Computed values

magnesium iron oxide MgFe₂O₃ [P-1] | r²SCAN+U | bulk modulus: 169 GPa